| Compound | Space group | System | Functional | Result |
|---|---|---|---|---|
| Ti3Cu4 | I4/mmm | -2.4% biaxial strain in the (001) plane | DFT (PBEsol) | net magnetization 0.1 μ_B/atom |
| MgZn2Cl6 | C2/m | -2.25% biaxial strain in the (001) plane | r2SCAN+rVV10 | hole eff. mass (directional harmonic avg.) 1.071 m₀; ΔE vs. the undeformed cell 3.987 meV per atom; avg. in-plane stress (+ = tension) -1.327 GPa |